First-principles data

* Ta on W's site in amorphous W2N, mean over sites: RPBE on r2SCAN geometries (remark: not checked against measurements; a learned potential made the glass; sites were chosen for an easy hop of the host's atom) binding energy to a neighbouring W vacancy (positive if they attract) 0.09 eV, activation energy of the vacancy hop relative to W's own (barrier difference less binding) -0.62 eV